Computed values

| crystal | symmetry | system | functional | remark | result |
|---|---|---|---|---|---|
| aqueous cleavage of the Si-Si bond of SiH2(OH)-SiH2CH3 (a cluster model of carbon-doped silicon) by HF2⁻ | - | associative pathway, 3 additional explicit waters, etchant concentration 1 mol/L | r2SCAN-D4/SMD//B3LYP-D4 | this method missed its lab check; the change with temperature is unreliable | log10 of the Eyring rate per bond in s⁻¹ (80 °C, 1 mol/L of etchant) -1.2 |
| F-terminated α-Al2O3(0001) (15.3 F/nm²) | - | reaction Al* + 3 F* + 3 HCOOH(g) → Al vacancy + Al(HCOO)3(g) + 3 HF(g) at a top Al atom (originally bonded to 3 O and 3 F), A = 1.37 nm² per surface cell | ωB97M-V//r2SCAN+rVV10 | r2SCAN+rVV10 missed its lab check on which materials etch | overall reaction energy per atom removed 4.48 eV |
| H atom transfer from adsorbed CH3NCCH2 to the Al-terminated RuAl(100) surface, leaving CH3NCCH* | - | - | harmonic transition-state theory on optB88-vdW//rev-vdW-DF2 | the same calculation in rev-vdW-DF2 missed its lab check on barriers | log10 of the forward rate constant in s⁻¹ (200 °C) -2.7; log10 of the forward rate constant in s⁻¹ (300 °C) 0.1; log10 of the forward rate constant in s⁻¹ (400 °C) 2.1; log10 of the backward rate constant in s⁻¹ (300 °C, per site at unit coverages) 4.8; log10 of the reaction probability per collision from the gas (300 °C) 0.0 |
| a-HfO2 with 6.7 OH groups per nm² after chemisorption of Ru(DMBD)(CO)3 as Ru(DMBD)(CO)2* with loss of CO | - | reaction Ru(dmbd)(CO)2* + H2 → Ru(dmbd)(CO)(H2)* + CO, slab cell with a surface area of 1.19 nm² | ωB97M-V//r2SCAN+rVV10 | not checked against measurements; one patch of a glass that a learned potential made; the precursor's own reaction is doubtful | reaction energy (from the separated reactants to the adsorbed products) 0.79 eV; reaction energy (from the separated reactants to the separated products) 0.98 eV; desorption energy of the gaseous product 0.20 eV |
| H-covered 2×2 In0.5Ga0.5P(001) surface | - | reaction Mg(C5H5)2(g) + H* → MgC5H5* + C5H6(g) (exchange with a surface group; the molecule's C atom bonds to the surface group's H atom, and the rest of the molecule stays on the surface) at a surface P atom, a single H on every dimer, surface cell of 1.28 nm² | RPBE//r2SCAN+rVV10 | not checked against measurements; one random arrangement of the alloy | adsorption energy before reaction (negative if bound) 0.62 eV; reaction energy (from the separated reactants to the separated products) 0.15 eV; reaction energy (from the separated reactants to the adsorbed products, before desorption) 1.10 eV; desorption energy of the gaseous product -0.95 eV |
| the gas-phase reaction BiBr3 + H2O → BiBr2(OH) + HBr | - | - | transition-state theory on CCSD(T)//ωB97M-V | not checked against measurements; the saddle lies below the separated products; the barrier from the reactants' complex may be much higher | log10 of the rate per molecule in s⁻¹ under 100 Pa of the co-reactant (200 °C) -3.6; log10 of the rate per molecule in s⁻¹ under 100 Pa of the co-reactant (300 °C) -2.4; log10 of the rate per molecule in s⁻¹ under 100 Pa of the co-reactant (400 °C) -1.6 |
| amorphous InGaZnO4 of low density (4.75 g/cm³) | - | O atom (bonded to 1 In, 1 Ga and 1 Zn; 2.34 Å from the defect) at interstitial H (charge -1; as a hydroxyl; nearest metals Zn at 2.3 Å, In at 2.6 Å, In at 2.7 Å, In at 2.8 Å and Ga at 2.9 Å) | HSE06 on r2SCAN geometries | such values missed their lab check; a learned potential made the glass; metals trap two of the electrons, and in HSE06 such forms are almost never as stable as charge +1; includes a lasting rearrangement of the glass | quadrupole coupling C_Q of ¹⁷O 3.97 MHz |
| H* on Ir(111) with 5.0 pre-adsorbed O* per nm² | - | lateral cell area: 1.61 nm² | rev-vdW-DF2 | this method missed its lab check on clean surfaces | formation energy (against H2(g)) -0.40 eV |
| amorphous indium gallium zinc oxide with an atomic ratio of In:Ga:Zn = 1:1:2 | - | In atom (bonded to 6 O; 3.69 Å from the defect) at interstitial H (charge +1; as a hydroxyl; nearest metals Ga at 2.4 Å, Zn at 2.6 Å, Zn at 2.8 Å, Ga at 2.8 Å and In at 3.0 Å) | LAK on r2SCAN geometries | such values missed their lab check, which had only other elements; a learned potential made the glass | quadrupole coupling C_Q of ¹¹⁵In 106 MHz |
| scandium silicide ScSi | No. 63 | N_i center | RPBE + defect scattering theory | not checked against measurements | residual resistivity in the dilute limit (averaged over directions) 32.1 μΩ cm per at.% |
| aqueous cleavage of the Si-B bond of Si(OH)3-BH3⁻ (a cluster model of boron-doped silicon) by water | - | neat H₂O, 3 added explicit H₂O, direct route other than the lowest-lying one located, no intermediate adduct | DLPNO-CCSD(T)/CBS//B3LYP-D4 plus ωB97M-V/SMD solvation | this method missed its lab check | Gibbs energy barrier at 25 °C (largest rise from the reactants or any minimum reached first) 149.8 kJ/mol |
| tetragonal PbTiO3(001) thin film (space group P4mm) with platinum (001) top and bottom electrodes shorted together | - | 13 cation planes thick, ending in PbO, fcc Pt strained to fit the film, abrupt single-domain model | r2SCAN+rVV10 | not checked against measurements | out-of-plane polarization in the film's middle as a share of the bulk's 96 % |
| gas-phase ion-pair formation e⁻ + PH2(SMe) → PH(SMe)⁺ + H⁻ + e⁻ | - | - | CCSD(T)//ωB97X-D3(BJ) | not checked against measurements | thermochemical threshold energy at 0 K 10.02 eV |
| CsCl-type LiAg | Pm-3m | r2SCAN structure | r2SCAN + Boltzmann transport with a constant mean free path | not checked against measurements | transverse orbital magnetoresistance Δρ/ρ (averaged over three axes, with field times mean free path at 100 T nm) 0.77 %; transverse orbital magnetoresistance Δρ/ρ (averaged over three axes, with field times mean free path at 1000 T nm) 25 %; longitudinal orbital magnetoresistance Δρ/ρ (averaged over three axes, with field times mean free path at 100 T nm) 0.090 %; longitudinal orbital magnetoresistance Δρ/ρ (averaged over three axes, with field times mean free path at 1000 T nm) 1.2 % |
| inward diffusion of O at the Rh(100) surface | - | the most weakly bound atom of an adsorbed layer of 10.4 O atoms/nm² (6 per cell), with the others left on the surface, from its most stable site up to 2.15 Å deep to that 2.15 to 4.3 Å deep | RPBE on rescaled rev-vdW-DF2 geometries | not checked against measurements; the layer reconstructs the surface, and other reconstructions may be lower | overall barrier (without zero-point energy) 2.31 eV |
| PF3 adsorbed on (100)-oriented CoSi with Co/Si termination after predeposition of 15.4 Si atoms/nm² | - | lateral cell area: 1.56 nm² | rev-vdW-DF2 | this method missed its lab check on clean surfaces; the layer is metastable; the clean surface's cell may differ in width; it binds differently on the clean surface | change in adsorption energy from the clean surface (positive if weaker) 1.55 eV |